First-principles data

1. Si-substituted Al₀.₇₅Sc₀.₂₅N in the zinc blende structure, 12.5% of cation sites, charge-balanced by empty cation sites (4.17% of cation sites), no applied stress, one SQS realization with cell contents Al₂₈Sc₁₂Si₆N₄₈: GGA-PBEsol (remark: not checked against measurements) ΔE vs. wurtzite (B4) 81.6 meV per formula unit
2. o-hafnium dioxide (Pca2₁), Zr dopant on a Hf site (Zr_Hf): r2SCAN with HSE06 band edges (remark: the carriers may be the host's own; a charge may not be stable) zero-phonon line for hole capture in charge state -4 5.43 eV, reorganisation energy λ for hole capture by a centre of charge -4 0.82 eV, mean energy of the phonons coupled to hole capture by a centre of charge -4 49 meV, lower bound on the HR factor for hole capture at charge -4 16.5, classical barrier ΔE_b for non-radiative hole capture in the -4 charge state 6.50 eV, full width at half maximum of the emission band at 300 K for hole capture at charge -4 0.55 eV
3. Sb_i in amorphous Si₂N₂O, net charge +1, mean of per-cell minimum-energy sites: r²SCAN (remark: a learned potential made the glass; the guest binds to a flaw of the glass in some cells) Bader charge of Sb 1.03 e, M_tot 0 Bohr magnetons
4. W (110), bare, reaction HfCp2Cl2 → C10H9Cl2Hf* + H* (by C-H scission; HfCp2Cl2 = dichlorobis(cyclopentadienyl)hafnium) at a full inhibitor layer of acetic acid (bound by AcOH → C2H3O2* + ½ H2; 7.4 per nm²), less one molecule per cell,, 1.48 nm² periodic slab, gas held at 10 Pa: transition-state theory on r2SCAN+rVV10 (remark: not checked against measurements; from a constrained structure, not a true saddle; the final products' energy is unknown; with estimated vibrations) base-10 logarithm of the per-site net rate in s⁻¹ at 150 °C, assuming no competing reactions -45.8, base-10 logarithm of the per-site net rate in s⁻¹ at 250 °C, assuming no competing reactions -37.4, base-10 logarithm of the per-site net rate in s⁻¹ at 350 °C, assuming no competing reactions -31.7
5. gas-phase dissociative electron attachment e⁻ + AlPhCl → AlCl⁻ + Ph: B2GP-PLYP-D3(BJ)//ωB97X-D3(BJ) (remark: not checked against measurements) E_th (thermochemical, 0 K) 1.90 eV
6. α-cristobalite SiO₂(101) slab with single (Q3) silanols at a coverage of 4.9 nm⁻², O atom (in H3O3Si; bonded to H and O; accepting an H bond from O, donating an H bond to O) of the adsorbed product of the step O-SiH3* + O3 → O-SiH2(OOOH)* (earlier: SiH3(NiPr2) binds at O-H and loses NiPr2 as HNiPr2), coverage 0.61 × 10¹⁴ cm⁻²: PBEsol ΔSCF on r2SCAN+rVV10 geometries (remark: not checked against measurements; the product may have lower forms; less sure, as electrons probably drifted into a level that the hole pulls down) O 1s binding energy minus that of O bonded to O in gaseous O₃ -2.15 eV
7. amorphous indium gallium zinc oxide with an atomic ratio of In:Ga:Zn = 2:3:1, O atom (bonded to 1 In and 3 Ga; 3.26 Å from the defect) at interstitial H (charge -1; as a hydroxyl; nearest metals Ga at 2.5 Å, Ga at 2.6 Å, Ga at 2.6 Å, In at 2.9 Å and In at 2.9 Å): r²SCAN (remark: such values missed their lab check; a learned potential made the glass; it may ionize in a larger cell; metals trap two of the electrons, and in HSE06 such forms are almost never as stable as charge +1) electric quadrupole coupling constant C_Q of the O-17 nucleus 2.66 MHz, EFG asymmetry parameter η 0.78
8. an extra Cu atom in amorphous MgAl2O4, charge 0, mean over cells: r2SCAN+rVV10 on r2SCAN geometries (remark: not checked against measurements; a learned potential made the glass; charge or spin leaves the guest in some cells) energy barrier to migrate 10 Å from the most stable site 1.87 eV
9. the Pd vacancy on Pd/Si-terminated Fe2P-type Pd2Si(11-21), top atoms shifted to the lowest form found in the cut's own cell: r²SCAN (remark: not checked against measurements; the vibrations may not be converged with the k-points; the crystal distorts easily, so it may depend on the cell; may be far off, as the crystal is nearly unstable; the path runs obliquely to this direction) harmonic TST attempt frequency for the [112̄] hop 2.5 THz
10. amorphous InGaZnO₄ cooled from the melt at 270 K/ps, O atom (bonded to 1 Ga and 2 Zn at 1.89 to 1.96 Å), non-defective cell, melt-quench realization 6: r²SCAN (remark: such values missed their lab check; a learned potential made the glass) electric quadrupole coupling constant C_Q of the O-17 nucleus 5.38 MHz, EFG asymmetry parameter η 0.73
11. amorphous Ga-Zn oxide (Ga:Zn = 5:1), H atom (neighbours Ga at 1.75 Å (which has 4 O), Ga at 2.03 Å (3 O), Ga at 2.19 Å (3 O); nearest O at 2.33 and 2.64 Å) at an O vacancy holding one H (charge 0; as H on metal; the missing O was bonded to 3 Ga; nearest metals Ga at 1.3 Å, Ga at 1.7 Å, Ga at 2.8 Å, Ga at 3.3 Å and Ga at 3.5 Å): r²SCAN (remark: a learned potential made the glass; this form is never the stable one in HSE06) integrated s spin density within the atom's PAW sphere 0.044 electrons
12. gaseous SnMe2, name: dimethyltin: binary-encounter-Bethe (BEB) theory on Hartree-Fock orbitals with an ωB97M-V threshold (remark: not checked against measurements) total electron-impact ionization cross section at 50 eV 10.6 Å², total electron-impact ionization cross section at 70 eV 10.7 Å², total electron-impact ionization cross section at 100 eV 10.0 Å², total electron-impact ionization cross section at 200 eV 7.48 Å², total electron-impact ionization cross section at 500 eV 4.19 Å², total electron-impact ionization cross section at 1000 eV 2.49 Å²